{"formula": "polar orthorhombic (Pca21) ZrO2 with Al on 6.25% of the cation sites and Ta on 6.25% of the cation sites", "case": "(001) film at -2% biaxial strain, one quasi-random Zr28Al2Ta2O64 cell, single domain, axis 1 the long one and 3 along the polarization as counted from fluorite", "xc": "DFT-PBEsol", "remark": "not checked against measurements", "elastic stiffness coefficient c44 (Voigt notation) [GPa]": 81, "elastic stiffness coefficient c55 (Voigt notation) [GPa]": 85, "elastic stiffness coefficient c66 (Voigt notation) [GPa]": 124}
{"formula": "In2O3 in the amorphous phase", "case": "O atom (neighbours In at 2.05 Å (which has 4 O), In at 2.12 Å (6 O), In at 2.20 Å (5 O); 2.12 Å from the defect) at an O vacancy (charge +2; the missing O was bonded to 4 In; nearest metals In at 2.2 Å, In at 2.5 Å, In at 2.9 Å, In at 3.0 Å and In at 3.6 Å)", "xc": "HSE06 on r2SCAN geometries", "remark": "such values missed their lab check; a learned potential made the glass", "electric quadrupole coupling constant C_Q of the O-17 nucleus [MHz]": -2.54, "asymmetry parameter η of the electric field gradient tensor": 0.55}
{"formula": "Si(111) surface whose outermost atoms are each bonded to one terminal H", "case": "ordered monolayer of the alkene C10H20 (Si-H* + R-CH=CH2 → Si-CH2CH2R*, R = octyl), coverage 3.91 molecules nm⁻², 2 per surface cell", "xc": "BEEF-vdW on rev-vdW-DF2 geometries", "remark": "this kind of calculation missed its lab check; such changes were mostly too negative", "work function shift relative to the uncoated surface, from the vacuum potential step in the absence of band bending [eV]": -0.74}
{"formula": "initially bare β-Si3N4(10-10), after adsorbing 6.8 HCl per nm²", "case": "removal of one surface atom as NH3(g), 1.32 nm² cell", "xc": "r2SCAN+rVV10", "remark": "not checked against measurements; a rebuilt layer, which a real surface needn't reach; an upper bound", "energy cost of removal at the easiest site found, with any ligands abstracted from the surface [eV]": 5.68}